Computed values

r2SCAN+rVV10 gives BN in P-6m2 an electron band mass of 0.77 m_0.
HSEsol gives the (100) surface of InGaP2 in Pmn21 (6.0 Å film) a calculated smallest valence-to-conduction band gap at the same k-point of 2.178 eV. Experiment gives bulk Ga0.5In0.5P (alloy, F-43m) a band gap of 1.9 eV (298 K, direct, random alloy (disordered Ga/In)).
HSE06@PBE predicts that a neutral Ga vacancy (next to 1 Ga, 2 S and 1 Se) in a sheet of ordered GaSe0.5S0.5 (36 atoms per supercell) (remark: doubtful) has an IP of 6.2 eV.
r2SCAN gives the (110) surface plane of Al3NiRu in I4mm, no. 107 (film 4.3 angstroms in thickness) a calculated VBM–CBM gap of 0.0 eV.
LDA gives Co2NiRuSi8 in I4/mmm, no. 139 a density of states N(E) averaged over approximately EF ± 0.4 eV of 0.354 states/eV per atom and a ΔE_mix vs. P4/mmm CoNiSi4 and P4/mmm CoRuSi4 of 2.300 meV per atom.
PET-OMAD-S (machine-learned potential) gives the (001) surface plane of HfN2Nb in Pmmn, no. 59 (film 5.3 angstroms in thickness) a surface energy per unit area of 1.9 J/m^2.
PBE predicts that the (110) surface of Fe2CoCu in Pmmm (4.2 Å film) has a density of states N(E) averaged over approximately EF ± 0.2 eV of 1.152 states/eV per atom, a spin polarization near EF of -68.69 % and a maximum atom-resolved spin moment of 2.731 μB.
PW91 gives neutral interstitial Sn in Se4SnTi in P3m1, no. 156 (24 atoms per supercell) (remark: doubtful) a cell spin magnetic moment of 0.016 μB.
PBE predicts that the (010) surface plane of CoCuSi2 in Pmc21, no. 26 (film 11.5 angstroms in thickness) has a density of states N(E) averaged over approximately EF ± 0.2 eV of 0.504 states/eV per atom.
WC predicts that Ta substituting for Ti in HfTiO4 in I-4m2 (1 in 5) (remark: doubtful: it includes the strain energy of another functional's geometry) has a substitution energy E_sub of 0.8 eV.
PBEsol gives a (001)-oriented film of CTa (approximately 9 Å thick, with Zr on the outermost Ta sites) an average nearest-neighbour interatomic distance of 2.214 Å, a thickness d from the bottommost to the topmost atom of 6.757 Å and a first-neighbor distance from a substitutional site to the film's host atoms of 2.207 Å.
PET-OMAD-S (machine-learned potential) predicts that the (11-20) surface of MoRu in P-6m2 (4.2 Å film) has a surface energy per unit area of 2.8 J/m^2.
PBEsol gives a 2D sheet of BiInSe2Te in R3m, no. 160 (layer number N = 1) (remark: doubtful) an IP of 5.7 eV.
PBE gives the (010) surface plane of As6GaIn5 in Cm, no. 8 (film 6.5 angstroms in thickness) an electron affinity (EA) of 4.3 eV.
PET-MAD-S 1.6 (machine-learned potential) predicts that the (010) surface plane of C3Ta2V in Immm, no. 71 (film 6.5 angstroms in thickness) has a surface energy per unit area of 1.6 J/m^2.
PBEsol gives an Al substitutional on Zn in N2SiZn in R-3m, no. 166 (1-in-7 replacement) a lattice constant a of 2.837 Å, a c lattice constant of 14.78 Å, a mean dopant–neighbour distance over the 6 closest atoms of 2.114 Å and a ΔV_atom/V_atom of 0.391 %.
WC predicts that the (11-20) surface plane of B2NP in R3m, no. 160 (film 8.7 angstroms in thickness) has an electron affinity (EA) of 4.7 eV.
PBEsol gives N3Ti2Zr in P-3m1, no. 164 a lattice constant a of 3.060 Å, a c lattice constant of 7.492 Å, a ρ_calc of 6.258 g/cm³, an average nearest-neighbour interatomic distance of 2.145 Å and a minimum nearest-neighbour distance of 2.125 Å.
PBE+D3(BJ) predicts that a Cl substitutional on Se in Hf2S5SeZr in P3m1, no. 156 (1-in-4 replacement) (remark: doubtful) has a cell spin magnetic moment of 0.246 μB and a maximum atom-resolved spin moment of 0.020 μB.
PBEsol predicts that a N substitutional on O (next to 1 Cd, 3 Mg and 2 Zn) in ordered Mg0.5Cd0.25Zn0.25O in C2/m, no. 12 (with 25% nitrogen) (remark: doubtful: the moment doesn't fit the electron count, so bands are partly filled on this k-mesh) has a cell spin magnetic moment of 0.750 μB and a maximum atom-resolved spin moment of 0.339 μB.
MACE-MPA-0 (machine-learned potential) gives the (010) surface plane of GeNiPtSi in P21/m, no. 11 (film 3.6 angstroms in thickness) a surface energy per unit area of 1.0 J/m^2.
SevenNet-0 (machine-learned potential) gives a neutral Nb vacancy (site 2 of 4) in N8Nb4Ta3V in Cm, no. 8 (32-atom supercell, referenced to the pure elements) a defect formation enthalpy ΔHf of 2.0 eV.
r2SCAN+D3(BJ) gives N7OSi6 in P1, no. 1 (dopants on mutually distant sites) a calculated largest eigenvalue gap in the neighborhood of the Fermi level of 3.579 eV and a calculated occupied-unoccupied gap of 3.579 eV.
r2SCAN gives ClHf4S5Se2 in Cm, no. 8 (short dopant–dopant distance) (remark: doubtful: the moment doesn't fit the electron count, so bands are partly filled on this k-mesh) a cell spin magnetic moment of 0.667 μB and a maximum atom-resolved spin moment of 0.044 μB.